Simulation summary

Crystal	Symmetry	Case	Theory	Remark	Result
wurtzite Al0.75Sc0.25N:Be (12.5% of cation sites) with compensating N vacancies (4.17% of N sites)	-	stress-free, one quasi-random Al30Sc12Be6N46 cell, single domain	GGA-PBEsol	the same calculation in r2SCAN+rVV10 missed its lab check; functionals disagree widely	d33 25.1 pm/V; effective thin-film piezoelectric constant d33,f, clamped in plane, along c 13.58 pm/V
perovskite-type SrTiO3 in which cerium replaces 1 of the titanium atoms in 4 formula units	-	stress-free, space group P1	r²SCAN+rVV10	not checked against measurements	⟨Sr–X⟩ bond length 2.711 Å; shortest Sr–X bond (X = any bonded atom) 2.494 Å; effective coordination number (ECoN) of Sr 9.3; maximum displacement of strontium atoms from their ideal sites 0.25 Å; ⟨Ce–X⟩ bond length 2.200 Å; shortest Ce–X bond (X = any bonded atom) 2.174 Å
fcc Rh(100) with one adsorbed Ru atom per cell	-	116 Å² surface cell	r²SCAN	-	mean Rh-Ru bond length at the interface with the substrate, added-atom bonds only 2.62 Å
second intermediate in the aqueous cleavage of the Si-N bond of SiH2(NH2)-NHSiH3 (a cluster model of hydrogen-rich nitride or polysilazane) by acid hydrolysis with H3O⁺	-	3 further explicit waters, etchant at 1 mol/L, associative path; at this point: adduct	ωB97M-V/SMD//B3LYP-D4	-	Wiberg index of the scissile Si–N bond to the leaving group 0.75; q_IAO(central Si) 1.25 e; q_IAO(leaving N) -1.17 e; Wiberg bond index (WBI) for the new Si-O bond 0.51
bare, unpassivated (0001) surface of the α polymorph of Al2O3	-	surface Al atom (bonded to H and 3 O; 0.7 Å above the adsorbate-free surface's top heavy atom) beside reacted SiH2I2 (split into SiH (on O), H (on Al) and 2 × I (on Al)), coverage 0.73 per nm²	HSE06 ΔSCF on r²SCAN+rVV10 geometries	its lab check passed, but had no case like this; its calibration, in a metal, may not carry over; other products may be lower	Al 2p3/2 XPS peak position on a binding-energy scale zeroed at the adsorbate-free surface's vacuum level and calibrated with one measured line 77.65 eV
the first intermediate in the aqueous cleavage of the Ge-Si bond of Ge(SiH3)(OH)2-SiH3 (a cluster model of SiGe) by HF2⁻	-	no further explicit waters, etchant at 1 mol/L, associative path; at this point: adduct	ωB97M-V/SMD//B3LYP-D4	-	Wiberg index of the scissile Ge–Si bond to the leaving group 0.93; q_IAO(central Ge) 0.91 e; q_IAO(leaving Si) 0.41 e; Wiberg bond index (WBI) for the new Ge-F bond 0.37
aqueous oxidation of the Si-Si bond of SiH(OSiH3)2-SiH3 (a cluster model of silicon's native oxide) by H2O2	-	3 further explicit waters, etchant at 1 mol/L, multistep oxidation	LC-ωPBE-D3(BJ)/SMD//B3LYP-D4	this method missed its lab check	maximum Gibbs energy rise from the reactants or any minimum to a later transition state at 25 °C 128.2 kJ/mol; log10 of the reaction rate per bond in 1/s from the Eyring equation at 25 °C with 1 M etchant -9.7
TaSi2	P6222	Si lattice sites left vacant at random, 5.8 per 100 lattice sites, or 9% of the Si sites	GGA-PBEsol	-	ρ_calc 9.06 g/cm^3; relative volume difference from the pristine crystal with the same number of sites (uncertain by 0.5 percentage points or more) -1.0 %
antipolar orthorhombic (Pbca) HfO2 with Zr on 25% of the cation sites, with the dopants filling adjacent cation planes in turn, normal to the polar phase's a axis	-	stress-free, Hf24Zr8O64 cell	HSE06 on r²SCAN+rVV10 geometries	not checked against measurements	ΔE_HOMO relative to the polar Pca2_1 phase, aligned at the anions -0.12 eV; CBM relative to the polar Pca21 phase's CBM, anion-aligned -0.17 eV
(320)[001] Σ13 symmetric tilt GB in CsCl-structured RhAl	-	-	GGA-PBEsol	not checked against measurements	grain boundary energy per unit area 1.630 J/m2
beta-Si3N4	-	interstitial carbon atom (C_{i}), net spin 1 μB at charge +3 and 0 μB at charge +2, in a metastable form at charge +2	DD-r²SCAN	such barriers missed their lab check, and real ones can be far lower	Marcus electron-capture barrier, q = +3 2.45 eV; classical barrier for hole capture at charge state +2 (configuration-coordinate diagram) 0.04 eV; nonradiative hole capture barrier in the Marcus approximation, charge state +2 before capture 0.04 eV
clean W(110) surface	-	reaction [C5H4N]* + Ru(EtCp)2 → EtCp* + [C5H4N]Ru(EtCp)* (Ru(EtCp)2 = bis(ethylcyclopentadienyl)ruthenium) at a full inhibitor layer of pyridine (bound by pyridine → C5H4N* + ½ H2; 4.7 per nm²), less one molecule per cell,, 1.48 nm² cell	rev-vdW-DF2//r²SCAN+rVV10	not checked against measurements; from a constrained structure, not a true saddle	saddle-point energy relative to the isolated reactants 2.68 eV; barrier height measured from the adsorbed state 3.77 eV
gas-phase dissociative electron attachment e⁻ + BHEt2 → BEt2⁻ + H	-	-	CCSD(T)//ωB97X-D3(BJ)	not checked against measurements	thermodynamic threshold (T = 0 K) 4.04 eV
C	Fd-3m	Ba on C's site	HSE	not converged with the cell's size; the host's gap may be too narrow	(2−/−) CTL above the VBM 4.09 eV; (2−/−) CTL below the CBM 1.21 eV
a-Ta2O5 (4.7 OH/nm²)	-	reaction O-H* + HfCp(OMe)3 → O-Hf(C5H5)(OMe)2* + MeOH (HfCp(OMe)3 = (cyclopentadienyl)trimethoxohafnium), 1.27 nm² cell	ωB97M-V//r²SCAN+rVV10	not checked against measurements; one patch of a glass that a learned potential made; the slab has a lower form	energy change of reaction from isolated reactants to adsorbed products -2.25 eV; overall reaction energy, separated reactants to separated products -1.07 eV; energy cost of desorbing the volatile by-product 1.17 eV
gas-phase reaction Rh(Me-amd)(CO)2 → Rh(CO)2 + Me-amd	-	Me-amd: N,N'-dimethylacetamidinato	a collision-limit estimate on ωB97M-V//PBE0-D3(BJ)	not checked against measurements; unsure, as CCSD(T) disagrees	upper-limit estimate of log10(k∞ / s⁻¹) at T = 200 °C -20.6; upper-limit estimate of log10(k∞ / s⁻¹) at T = 300 °C -13.4; upper-limit estimate of log10(k∞ / s⁻¹) at T = 400 °C -8.4